Compound  System  Theory  Remark  q(E<sub>F</sub> = E<sub>VBM</sub>), a-La<sub>2</sub>O<sub>3</sub> [e]  Charge state of lowest formation energy at the conduction band minimum of amorphous La<sub>2</sub>O<sub>3</sub> [e]
near-interfacial V_O defect containing 2 added H atoms, a-La<sub>2</sub>O<sub>3</sub> on a-SiO<sub>2</sub>  6.0 Å into the amorphous SiO2 from interface 1  HSE06 hybrid DFT  one site in one model; shallow levels aren't counted; the passivant doesn't stay bonded at the defect; includes a wider rearrangement of the stack  4  0.00
oxygen vacancy near the a-La<sub>2</sub>O<sub>3</sub>/a-HfO<sub>2</sub> interface  1.2 Å into the amorphous HfO2 from interface 2, at a site bonded to 3 Hf + 1 La  TASK  one site in one model; shallow levels aren't counted; a lower structure may be missing  2  0.00